| crystal | space group | case | functional | remark | result |
|---|---|---|---|---|---|
| Sn2InAg5Au4 | P3m1, trigonal | - | r²SCAN-L | - | mean density of states in a window of roughly ±0.4 eV centred on E_F 0.305 states/eV per atom |
| Nb2TaCN2 | P-6m2, hexagonal | Cl_N defect (next to 3 Nb and 3 Ta), substitution level 1/16 | GGA-PBEsol | - | mean density of states in a window of roughly ±0.4 eV centred on E_F 0.333 states/eV per atom |
| Ta2BaKO6 | I4/mmm, tetragonal | N_O defect, substitution level 1/18 | r²SCAN | - | substitution energy 2.79 eV |
| HfZrNi4 | F-43m | - | TM | - | mean density of states in a window of roughly ±0.4 eV centred on E_F 0.895 states/eV per atom |
| CdCoMnSi | P4mm, tetragonal | - | GGA-PBEsol | - | a 2.746 Å; length of lattice vector c 6.851 Å; mass density 8.179 g/cm³; mean distance to the closest neighbouring atom 2.455 Å; separation of the closest pair of atoms 2.301 Å |
| MnCd4S4Se(100) surface | I-4, tetragonal | d_slab = 18.3 Å | r²SCAN | - | surface energy per unit area 0.80 J m-2 |
| Al5Rh6Hf | Cmmm, orthorhombic | - | SevenNet-0 (machine-learned potential) | - | frequency of the lowest Γ-point optical mode (negative values denote imaginary frequencies) 70.13 cm-1 |
| Ti5Si(10-10) surface | R32, rhombohedral | d_slab = 4.3 Å | GGA-PBEsol | - | computed band gap 0.00 eV |
| Al3Ga3AsSb5 | P3m1, trigonal | Cd_Ga defect (site 2 of 3), substitution level 1/12 | r²SCAN | doubtful: the moment doesn't fit the electron count, so bands are partly filled on this k-mesh | total spin magnetic moment of the cell 0.557 μ_B; highest spin moment of any atom 0.067 μ_B |
| YLaMg | I4mm, tetragonal | - | PET-MAD-S 1.6 (machine-learned potential) | - | volume per atom 31.7 Å^3/atom |
| HNiOCl | P63mc, hexagonal | - | HSE | - | magnetic moment 0.50 μB per atom |
| ordered Rb0.5Li0.5Cl(100) surface | P4/nmm, tetragonal | d_slab = 9.4 Å | HSE | - | computed band gap 6.14 eV |
| Ag2SnSb | P21/m | - | HISS | - | mean density of states in a window of roughly ±0.4 eV centred on E_F 0.297 states/eV per atom |
| MgCd2Zn3Te6 | Pmm2 | neutral Zn vacancy (site 2 of 3), 24-atom cell, from the pure elements | HSE | doubtful: it includes the strain energy of another functional's geometry | formation enthalpy 3.33 eV |
| Al3RhIr2Zr3(10-10) surface | P-62m, hexagonal | d_slab = 6.1 Å | HLE17 | - | WF 3.92 eV |
| TaCuAl2 | P4/mmm | neutral Cu-on-Al antisite, 32-atom cell, from the pure elements | PET-OMAD-S (machine-learned potential) | - | formation enthalpy 0.50 eV |